{"formula": "AgMo₄", "sg": "No. 2", "xc": "DFT-r2SCAN", "lattice parameter a [Å]": 3.197, "cell length b [Å]": 5.244, "lattice parameter c [Å]": 5.247, "ρ_calc [g cm⁻³]": 10.22, "average nearest-neighbour interatomic distance [Å]": 2.705, "average distance between Ag and its 14 nearest neighbours [Å]": 2.953}
{"formula": "w-BN", "xc": "DFT-r2SCAN", "lattice parameter a [Å]": 2.547, "lattice parameter c [Å]": 4.212, "ρ_calc [g cm⁻³]": 3.485, "average nearest-neighbour interatomic distance [Å]": 1.562, "shortest bond length from N to its first coordination sphere [Å]": 1.562, "longest N bond length in the first coordination shell [Å]": 1.578, "observed": "a = 2.55, c = 4.215 Å (wurtzite (B4), X-ray powder diffraction), density 3.48 g/cm³ (wurtzite, 300 K)"}
{"formula": "YN", "sg": "P63/mmc", "xc": "DFT-r2SCAN", "lattice parameter a [Å]": 4.019, "lattice parameter c [Å]": 4.904, "ρ_calc [g cm⁻³]": 4.982, "average nearest-neighbour interatomic distance [Å]": 2.320, "shortest bond length from N to its first coordination sphere [Å]": 2.320, "longest N bond length in the first coordination shell [Å]": 2.452, "observed": "YN (Fm-3m): density 5.89 g/cm³ (X-ray density)"}
{"formula": "InMg₂", "sg": "No. 71", "xc": "DFT-PBEsol", "lattice parameter a [Å]": 3.232, "cell length b [Å]": 4.467, "lattice parameter c [Å]": 9.292, "ρ_calc [g cm⁻³]": 4.046, "average nearest-neighbour interatomic distance [Å]": 3.086}
{"formula": "LaRu2SiAs", "sg": "I4mm", "xc": "DFT-r2SCAN", "lattice parameter a [Å]": 4.222, "lattice parameter c [Å]": 10.21, "ρ_calc [g cm⁻³]": 8.105, "average nearest-neighbour interatomic distance [Å]": 2.564, "shortest bond length from Si to its first coordination sphere [Å]": 2.367, "longest Si bond length in the first coordination shell [Å]": 2.367}
{"formula": "AlCu₄Zn", "sg": "No. 12", "case": "-1.5% biaxial strain in the (100) plane", "xc": "DFT-PBEsol", "lattice parameter a [Å]": 8.398, "cell length b [Å]": 3.426, "lattice parameter c [Å]": 5.251, "ρ_calc [g cm⁻³]": 8.030, "average nearest-neighbour interatomic distance [Å]": 2.527, "shortest bond length from Zn to its first coordination sphere [Å]": 2.531}
{"formula": "CdHgS₃SeZn₂", "sg": "No. 6", "case": "+1.2% biaxial strain in the (001) plane", "xc": "DFT-HSE06", "lattice parameter a [Å]": 6.727, "cell length b [Å]": 4.060, "lattice parameter c [Å]": 6.963, "ρ_calc [g cm⁻³]": 5.404, "average nearest-neighbour interatomic distance [Å]": 2.433, "shortest bond length from Cd to its first coordination sphere [Å]": 2.559}
{"formula": "zinc-blende CdSe", "xc": "DFT-r2SCAN", "lattice parameter a [Å]": 6.138, "ρ_calc [g cm⁻³]": 5.497, "average nearest-neighbour interatomic distance [Å]": 2.658, "average distance between Cd and its 4 nearest neighbours [Å]": 2.658, "observed": "a = 6.04 Å (zincblende), density 5.74 g/cm³ (zincblende, 300 K)"}
{"formula": "LuNaO₂", "sg": "No. 194", "case": "+2% uniaxial strain along [1-100]", "xc": "DFT-r2SCAN", "lattice parameter a [Å]": 3.353, "lattice parameter c [Å]": 11.15, "ρ_calc [g cm⁻³]": 7.122, "average nearest-neighbour interatomic distance [Å]": 2.303, "shortest bond length from O to its first coordination sphere [Å]": 2.236, "longest O bond length in the first coordination shell [Å]": 2.567}
{"formula": "MoSTe", "sg": "No. 8", "case": "+3% uniaxial strain along [010]", "xc": "r²SCAN+D3(BJ)", "lattice parameter a [Å]": 13.77, "cell length b [Å]": 3.451, "lattice parameter c [Å]": 10.04, "ρ_calc [g cm⁻³]": 6.330, "average nearest-neighbour interatomic distance [Å]": 2.500, "shortest bond length from Mo to its first coordination sphere [Å]": 2.374}
{"formula": "CdHg₄SSeTe₃", "sg": "No. 8", "xc": "DFT-r2SCAN", "lattice parameter a [Å]": 23.36, "cell length b [Å]": 4.495, "lattice parameter c [Å]": 6.334, "ρ_calc [g cm⁻³]": 7.306, "average nearest-neighbour interatomic distance [Å]": 2.701, "conventional-cell β [degrees]": 105.7}
{"formula": "AuLaSe₂", "sg": "No. 58", "case": "-4.5% biaxial strain in the (010) plane", "xc": "DFT-HSE06", "lattice parameter a [Å]": 6.294, "cell length b [Å]": 8.039, "lattice parameter c [Å]": 4.406, "ρ_calc [g cm⁻³]": 7.356, "average nearest-neighbour interatomic distance [Å]": 2.577, "shortest bond length from La to its first coordination sphere [Å]": 2.997}
{"formula": "Ga₅N₂P₃", "sg": "No. 44", "xc": "DFT-r2SCAN", "lattice parameter a [Å]": 3.586, "cell length b [Å]": 18.20, "lattice parameter c [Å]": 4.986, "ρ_calc [g cm⁻³]": 4.793, "average nearest-neighbour interatomic distance [Å]": 2.105}
{"formula": "GaB2P2Sb", "sg": "P3m1", "case": "at 5 GPa", "xc": "DFT-r2SCAN", "lattice parameter a [Å]": 3.547, "lattice parameter c [Å]": 8.797, "ρ_calc [g cm⁻³]": 4.765, "average nearest-neighbour interatomic distance [Å]": 2.092, "shortest bond length from Ga to its first coordination sphere [Å]": 2.244, "longest Ga bond length in the first coordination shell [Å]": 2.312}
{"formula": "BaS₃", "sg": "No. 41", "case": "-2.4% uniaxial strain along [010]", "xc": "DFT-r2SCAN", "lattice parameter a [Å]": 7.124, "cell length b [Å]": 8.423, "lattice parameter c [Å]": 7.635, "ρ_calc [g cm⁻³]": 3.386, "average nearest-neighbour interatomic distance [Å]": 2.344, "shortest bond length from Ba to its first coordination sphere [Å]": 3.136, "observed": "unstrained BaS3 (P-421m): density 3.94 g/cm³"}
{"formula": "1T-NbSe₂", "case": "+0.75% uniaxial strain along [1-100]", "xc": "rVV10", "lattice parameter a [Å]": 3.543, "lattice parameter c [Å]": 6.313, "ρ_calc [g cm⁻³]": 6.098, "average nearest-neighbour interatomic distance [Å]": 2.641, "shortest bond length from Se to its first coordination sphere [Å]": 2.641, "longest Se bond length in the first coordination shell [Å]": 2.644, "observed": "unstrained NbSe2 (CdI2 type, P-3m1): a = 3.53, c = 6.29 Å (listed with 1050 C); unstrained NbSe2 (P63/mmc): density 6.3 g/cm³"}
{"formula": "Heusler Co₂GeMn", "case": "at 7.5 GPa", "xc": "DFT-r2SCAN", "lattice parameter a [Å]": 5.623, "ρ_calc [g cm⁻³]": 9.167, "average nearest-neighbour interatomic distance [Å]": 2.435, "shortest bond length from Ge to its first coordination sphere [Å]": 2.435, "longest Ge bond length in the first coordination shell [Å]": 2.435, "volume strain ε_V [%]": -3.220, "observed": "Co2GeMn (L21, Fm-3m) at ambient pressure: a = 5.743 Å (298 K)"}
{"formula": "CoHfNiSi₃", "sg": "No. 160", "case": "-1% biaxial strain in the (0001) plane", "xc": "DFT-r2SCAN", "lattice parameter a [Å]": 3.825, "lattice parameter c [Å]": 20.27, "ρ_calc [g cm⁻³]": 7.377, "average nearest-neighbour interatomic distance [Å]": 2.337, "shortest bond length from Co to its first coordination sphere [Å]": 2.328, "longest Co bond length in the first coordination shell [Å]": 2.571}
{"formula": "Al₂B₂P₃Sb", "sg": "No. 160", "xc": "DFT-r2SCAN", "lattice parameter a [Å]": 3.669, "lattice parameter c [Å]": 36.60, "ρ_calc [g cm⁻³]": 3.389, "average nearest-neighbour interatomic distance [Å]": 2.127}
{"formula": "PdPt₆Ti", "sg": "No. 123", "case": "at 5 GPa", "xc": "DFT-r2SCAN", "lattice parameter a [Å]": 5.521, "lattice parameter c [Å]": 3.886, "ρ_calc [g cm⁻³]": 18.57, "average nearest-neighbour interatomic distance [Å]": 2.732, "shortest bond length from Pt to its first coordination sphere [Å]": 2.714, "longest Pt bond length in the first coordination shell [Å]": 2.806}
{"formula": "HfIr₂Sc", "sg": "No. 139", "xc": "DFT-r2SCAN", "lattice parameter a [Å]": 4.412, "lattice parameter c [Å]": 6.977, "ρ_calc [g cm⁻³]": 14.86, "average nearest-neighbour interatomic distance [Å]": 2.812}
{"formula": "Ge₂RhSiSr", "sg": "No. 107", "xc": "DFT-r2SCAN", "lattice parameter a [Å]": 4.423, "lattice parameter c [Å]": 9.936, "ρ_calc [g cm⁻³]": 6.216, "average nearest-neighbour interatomic distance [Å]": 2.577}
{"formula": "HS₂Sb", "sg": "No. 12", "case": "+0.8% biaxial strain in the (010) plane", "xc": "r²SCAN+D3(BJ)", "lattice parameter a [Å]": 14.70, "cell length b [Å]": 3.890, "lattice parameter c [Å]": 5.982, "ρ_calc [g cm⁻³]": 3.649, "average nearest-neighbour interatomic distance [Å]": 1.887, "shortest bond length from H to its first coordination sphere [Å]": 1.351}
{"formula": "Cd3GeI8", "sg": "R-3m", "case": "+0.5% biaxial strain in the (0001) plane", "xc": "r²SCAN+rVV10", "lattice parameter a [Å]": 8.523, "lattice parameter c [Å]": 20.70, "ρ_calc [g cm⁻³]": 5.451, "average nearest-neighbour interatomic distance [Å]": 2.999, "shortest bond length from Cd to its first coordination sphere [Å]": 2.993, "longest Cd bond length in the first coordination shell [Å]": 3.003}